{"compound": "cubic O6 Pt1 Ra2 Sr1(110)", "space_group": "Fm3̄m, no. 225", "system": "film thickness 12.1 Å", "method": "HSE06", "remark": "doubtful: it includes the strain energy of another functional's geometry", "E_surf [J/m2]": 0.65}
{"compound": "Ca2Ni4InSb3", "space_group": "C222", "system": "Sr substituting for Ca, 1 in 6", "method": "r2SCAN+SOC", "remark": "doubtful: it includes the strain energy of another functional's geometry", "substitution energy E_sub [eV]": -0.06}
{"compound": "TiNbO4", "space_group": "Pmma", "system": "(100) surface, 3.9 Å film", "method": "HSE06", "magnetic moment [μB/atom]": 0.17}
{"compound": "orthorhombic Mo12 Pt1 Si3", "space_group": "Pmmm, no. 47", "system": "neutral molybdenum vacancy (VMo) (site 3 of 5), periodic cell with 32 atoms", "method": "HSE06", "density of states N(E) averaged over approximately EF ± 0.4 eV [states/eV per atom]": 0.507}